Calculated properties

Q: What does GGA-PBE give for ordered InP0.5As0.5 [#156]?
A: The formation energy is -0.24 eV per atom.